the gas-phase ion-pair formation e⁻ + TiCp2Me → TiCp2⁺ + CH3⁻ + e⁻ was studied in B2GP-PLYP-D3(BJ)//ωB97X-D3(BJ) (remark: not checked against measurements), where its thermochemical threshold at 0 K equals 7.89 eV.
An O atom (bonded to 2 In and 2 Ga; 3.65 Å from the defect) at an O vacancy (charge +2; the missing O was bonded to 3 In and 1 Ga; nearest metals In at 2.1 Å, Ga at 2.3 Å, In at 2.5 Å, In at 3.0 Å and Ga at 3.3 Å) in amorphous InGaZnO₄ was studied in r²SCAN (remark: not checked against measurements; a learned potential made the glass; includes a lasting rearrangement of the glass; without the cell's charged background, about 0.2 eV higher per unit of positive charge; with the core hole its sign may differ), where its initial-state oxygen 1s core-electron binding energy minus its mean value in the film without defects equals 0.26 eV and its change in the atom's initial-state O 1s binding energy on introducing the defect equals 0.07 eV.